Task: estimate the DFT-r2SCAN result for lithium nitridoferrate(II) in P-1, #2.
Answer: vibrational free energy (50 K) 71 meV/atom, vibrational free energy (100 K) 70 meV/atom, vibrational free energy (200 K) 63 meV/atom, vibrational free energy (298 K) 49 meV/atom, vibrational free energy (600 K) -30 meV/atom and vibrational free energy (1000 K) -188 meV/atom

Q: What does PBEsol + spin-orbit coupling give for BaCa2Ag2Sn2 in R-3m, #166?
A: The plasma energy is 1.6 eV, the root mean square Fermi speed is 0.39 ×10⁶ m/s, the coupling weighted logarithmic mean phonon energy is 10 meV, the coupling weighted root mean square phonon energy is 13 meV, the lambda times mean square phonon energy is 22 meV² and the phonon energy below which half of lambda lies is 9.3 meV.

Q: What does DFT-r2SCAN give for orthorhombic MgGeN2 in Pna21?
A: The mean phonon frequency (Mg) is 335 cm-1, the mean phonon frequency (Ge) is 281 cm-1 and the mean phonon frequency (N) is 582 cm-1.

Q: What does r²SCAN + spin-orbit coupling give for electron transport in ordered Mg0.5Zn0.5Se in P3m1, #156?
A: The Seebeck coefficient at 900 K (doping 1e+18 per cm³) is -400 μV/K, the Seebeck coefficient at 900 K (doping 1e+19 per cm³) is -215 μV/K and the Seebeck coefficient at 900 K (doping 1e+20 per cm³) is -120 μV/K.